First-principles data

RhLaMgGe₂(100) surface (I4̄m2, #119), 12.5 Å thick film by optB88-vdW → density of electronic states g(E) within roughly 0.2 eV on either side of the Fermi level 0.576 states/eV per atom